DFT results

Zn2AuSbO6 in P4_2/mmc by r²SCAN+rVV10 → cell volume per atom 12.7 A^3/atom
MnAs2 in Pnnm, double counting: fixed, bands: pbesol, kelvin: 600 by PBEsol+DMFT at 600 K with a fixed double counting, paramagnetic → DMFT-calculated electronic gap of the paramagnet 0.0 eV, DMFT quasiparticle mass enhancement m*/mb 2.47, electronic specific heat coefficient γ per formula unit from dynamical mean-field theory 25.1 mJ/(mol K²), largest persistent on-site moment along one axis in the paramagnetic DMFT solution 1.17 μB, maximum DMFT instantaneous local moment √⟨m_z²⟩ 2.14 μB